First-principles data

In-Ga-Zn oxide (amorphous, 3:1:2 metal atomic ratio), Zn atom (bonded to 3 O and 1 H; to 4 O without the defect; 1.88 Å from the defect) at an O vacancy holding one H (charge +1; as H on metal; the missing O was bonded to 1 In and 2 Zn; nearest metals Zn at 1.9 Å, Zn at 2.0 Å, In at 2.1 Å, In at 3.3 Å and Ga at 3.4 Å); r2SCAN (remark: such values missed their lab check; a learned potential made the glass; the sign means little, as η is near 1); ⁶⁷Zn quadrupolar coupling constant C_Q: 20.9 MHz; ηQ: 0.90
Al3Li [Pm-3m], rearranged defect that began as N on Al's site; RPBE (remark: not checked against measurements; a host atom left its site as it relaxed; may not be converged with the cell's size); formation energy relative to the most stable N site in the extreme Al-rich limit, where a native defect has zero formation energy: 0.70 eV; formation energy relative to the most stable N site in the extreme Li-rich limit, where a native defect has zero formation energy: 0.59 eV; formation energy above that of the most favorable N site, for chemical potentials at the middle of their allowed range: 0.64 eV